Calculated properties

a-InGaZnO4 (low density, 4.75 g/cc), O atom (bonded to 2 In and 1 Ga; 2.99 Å from the defect) at an O vacancy (charge 0; the missing O was bonded to 2 In and 1 Zn; nearest metals Zn at 1.6 Å, In at 1.9 Å, In at 2.5 Å, Ga at 3.0 Å and Ga at 3.5 Å) by r²SCAN (remark: not checked against measurements; a learned potential made the glass; with the core hole its sign may differ) -> initial-state O 1s binding-energy shift (relative to its element's mean in the defect-free film) -0.28 eV, initial-state O 1s binding-energy shift (relative to the same atom without the defect) -0.22 eV
amorphous In-Ga oxide (In:Ga = 3:1), O atom (bonded to 3 In and 1 Ga; 2.78 Å from the defect) at an O vacancy holding one H (charge +1; as H on metal; the missing O was bonded to 3 In and 1 Ga; nearest metals Ga at 1.7 Å, In at 2.2 Å, In at 2.5 Å, Ga at 3.3 Å and In at 3.4 Å) by r²SCAN (remark: not checked against measurements; a learned potential made the glass; without the cell's charged background, about 0.2 eV higher per unit of positive charge; with the core hole its sign may differ) -> initial-state O 1s binding-energy shift (relative to its element's mean in the defect-free film) 0.33 eV, initial-state O 1s binding-energy shift (relative to the same atom without the defect) 0.13 eV